PBE0 gives monoclinic Hf1 O8 Si3 (space group #12) (lattice parameters set to GeSi3O8 values) a computed smallest direct gap of 6.246 eV. revPBE predicts that orthorhombic lithium indium hafnium oxide LiInHf2O6 (space group #25) has a computed smallest direct gap of 2.474 eV.